Calculated properties

Q: What does r2SCAN give for SnGePbSi5 (Cm)?
A: The density is 4.624 g/cm³, the average nearest-neighbor distance ⟨d_NN⟩ is 2.459 angstrom, the a is 8.138 angstrom, the lattice constant b is 8.211 angstrom, the lattice constant c is 5.793 angstrom and the cell angle beta (conventional cell) is 90.33 degrees.

Q: What does HISS give for the (010) facet of GaInSb2 (Pmc21) (7.7-Å-thick slab) (remark: doubtful: it includes the strain energy of another functional's geometry)?
A: The γ_surf is 0.47 J m-2.

Q: What does r²SCAN+rVV10 give for Co3NiS8 (C2/m)?
A: The density is 4.536 g/cm³, the average nearest-neighbor distance ⟨d_NN⟩ is 2.228 angstrom, the a is 9.437 angstrom, the lattice constant b is 6.649 angstrom, the lattice constant c is 7.400 angstrom and the cell angle beta (conventional cell) is 129.1 degrees.

Task: estimate the r2SCAN result for the (110) surface of Zr4MnRh3 (P4/mmm) (9.1 Å film).
Answer: γ_surf 1.75 J m-2

Q: What does PBEsol give for the (100) surface of Zn2VO4 (C2/m) (15.2 Å film)?
A: The density of electronic states g(E) within roughly 0.2 eV on either side of the Fermi level is 0.373 states/eV per atom, the spin polarization ratio near the Fermi energy is 100 % and the largest atomic spin magnetic moment is 0.887 μ_B.

Q: What does SevenNet-0 (machine-learned potential) give for the (110) facet of Pd3Ti5 (P4/mmm) (6.1-Å-thick slab)?
A: The γ_surf is 1.58 J m-2.

Task: estimate the PET-OMat-S (machine-learned potential) result for Pd5PtGe3 (Amm2).
Answer: polycrystalline shear modulus in the Voigt-Reuss-Hill approximation 36.36 GPa, E_Hill 101.0 GPa, ω_max(Γ) of the simulation cell 230.6 cm⁻¹, mixing enthalpy with respect to P-62m Pt2Ge and P-62m Pd2Ge -18.05 meV per atom, Voigt-Reuss-Hill Poisson ratio ν_VRH 0.389 and longitudinal sound velocity v_l (polycrystalline) 4.222 km/s

Task: estimate the r2SCAN result for the Si(C) defect (next to 4 Ta and 2 W) in WTa5C6 (C2/m) (1/18 substitution).
Answer: density of electronic states g(E) within roughly 0.4 eV on either side of the Fermi level 0.339 states/eV per atom

Task: estimate the LDA result for a neutral Li interstitial in Li3RhH4 (Cmcm) (48-atom cell, from the pure elements) (remark: doubtful: it includes the strain energy of another functional's geometry).
Answer: formation energy E_f -0.40 eV

Task: estimate the BLYP result for the (100) facet of NiPdCo2 (I-4m2) (3.6-Å-thick slab) (remark: doubtful).
Answer: spin polarization ratio near the Fermi energy -75.33 %

Task: estimate the PET-OMat-S (machine-learned potential) result for the neutral v(V) defect in VZr2Hf3N6 (P4mm) (48-atom cell, μ_i = μ_i(pure element)) (remark: not the ground state).
Answer: formation energy E_f 0.31 eV

Task: estimate the Stillinger-Weber (force field) result for the (10-10) facet of Zn3S2Se (P31m) (17.3-Å-thick slab).
Answer: γ_surf 1.06 J m-2